Simulation summary

1. KS2Y (R-3m, #166): DFT-r2SCAN density 3.08 g/cm³, energy above competing phases -211 meV/atom, cohesive energy 4.91 eV/atom
2. Ir2OsRh2 (I4/mmm, #139): DFT-r2SCAN net moment 0.00 μB/atom